tetragonal ZrPd9Sb2 (space group P4/mmm), neutral Pd-site vacancy (site 4 of 4), 24-site supercell, all Δμ = 0 relative to the elemental phases by HSE06 (remark: doubtful: it includes the strain energy of another functional's geometry) -> defect formation energy 1.8 eV
cubic TiTaMoCo(110) surface (space group F-43m), film 6.5 angstroms in thickness by PBEsol -> calculated band gap E_g 0.0 eV
rhombohedral Co3Ga4 (space group R-3m), substitutional Ir on the Co site (11-fold site), site fraction 1/12 by HSE06 -> electronic density of states near the Fermi level (within about 0.4 eV) 0.445 states/eV per atom
SbSeO, substitutional S on the Sb site in a sheet, site fraction 1/10 by mBEEF (remark: doubtful: it includes the strain energy of another functional's geometry) -> substitutional energy 2.0 eV
monoclinic In5GaPSb5 (space group Cm), neutral In-site vacancy (site 5 of 5), 36-site supercell, all Δμ = 0 relative to the elemental phases by optB88-vdW (remark: doubtful: it includes the strain energy of another functional's geometry) -> defect formation energy 1.2 eV
InBi (space group P4/nmm), (101) surface, 13.8 Å film by vdW-DF3-opt1 (remark: doubtful) -> electronic density of states near the Fermi level (within about 0.2 eV) 0.364 states/eV per atom
cubic manganese fluorotitanate (MnTiF6) (space group Fm-3m), substitutional Cl on the F site, site fraction 1/24 by r2SCAN+rVV10 (remark: doubtful: the cells may differ in a second way, such as a distortion that only some of them made, so their differences needn't come from the stated change) -> substitutional energy 2.0 eV
Zr2N2Te (space group P63/mmc) by PBEsol -> C33 212.3 GPa, C44 78.07 GPa, VRH Poisson's ratio 0.301, longitudinal wave speed c_L in a polycrystal 5.770 km s⁻¹, speed of sound (shear waves, polycrystal) 3.080 km s⁻¹, Debye temperature Θ_D from the average sound velocity 403.9 K
rhombohedral CsPtF6(11-20) surface (space group R-3m), film 4.0 angstroms in thickness by HSEsol+SOC -> calculated band gap E_g 0.0 eV
trigonal Sc3Pd2Cu(10-10) surface (space group P-3m1), film 11.9 angstroms in thickness by HSE06 -> electronic density of states near the Fermi level (within about 0.2 eV) 0.564 states/eV per atom
orthorhombic CaMg2S3 (space group Immm), neutral Ca-site vacancy, 30-site supercell by LDA (remark: doubtful: the moment doesn't fit the electron count, so bands are partly filled on this k-mesh) -> calculated maximum gap around the Fermi energy 2.825 eV, calculated energy gap between occupied and unoccupied states 0.000 eV
ilmenite-type CuVO3 (space group R-3), substitutional Sb on the Cu site, site fraction 1/8 by RS-DDH (remark: doubtful: the step to a band edge, which was taken from another method's bands, may not hold here) -> calculated energy gap between occupied and unoccupied states 0.000 eV
hexagonal Ti3Co2Ga3(10-10) surface (space group P-62m), film 11.4 angstroms in thickness by LDA -> calculated band gap E_g 0.0 eV
orthorhombic La2Pt4AlSi3 (space group C222), substitutional Ge on the Si site (4-fold site), site fraction 1/9 by r2SCAN -> substitutional energy 0.2 eV
Zr5NbB3C2 (space group C2/m) by vdW-DF2 (remark: doubtful: it includes the strain energy of another functional's geometry) -> mixing enthalpy with respect to C2/m Zr5NbC5 and C2/m Zr5NbB5 -32.61 meV/atom
tetragonal Sr2Pd4GeBi3 (space group P-4m2), neutral antisite Pd on the Bi sublattice (4-fold site), 30-site supercell by MS-B86bl -> electronic density of states near the Fermi level (within about 0.4 eV) 0.515 states/eV per atom